DFT results

## Si₂N₂O (disilicon dinitride oxide) (Cmc2₁), [100] axis strained by +2.4%, remaining dimensions unchanged
LDA results
hole effective mass mh* harmonically averaged over directions: 1.905 m_0
E(ε) − E(0): 6.385 meV/atom
stress along the uniaxial loading direction (positive for tension): 7.572 GPa

## TaWAl6 (P-6m2), on the lattice of TaWCu6
optB88-vdW results
calculated bandgap: 0.0 eV

## PbGe₂C (R3m), -1.6% biaxial strain parallel to (11-20)
LDA results
atomic volume: 19 Å3/atom

## Sn₃S₅Se (P3m1)
HSE06@PBE results
calculated bandgap: 1.4 eV

## ordered Sc₀.₆In₀.₂Al₀.₂N (C2/m)
PBE results
crystal density: 5.120 g cm⁻³
average nearest-neighbor distance ⟨dNN⟩: 2.177 Å
a: 5.496 Å
b-axis length: 15.72 Å
c lattice constant: 5.521 Å
lattice angle β of the conventional cell: 109.5 deg

## Au2Ge (P63/mmc), on the lattice of Au2In
LDA results
calculated bandgap: 0.0 eV

## ordered In₀.₇₅Ga₀.₂₅Se₀.₇₅S₀.₂₅ (P3m1), -2.4% biaxial strain parallel to (0001)
PET-OMat-S+D3(BJ) (machine-learned potential) results
E(ε) − E(0): 9.189 meV/atom
mean in-plane stress σ∥ (positive = tensile): -2.351 GPa

## AgAlMn₂O₆ (P4/mmm)
MACE-MPA-0 (machine-learned potential) results
atomic volume: 11 Å3/atom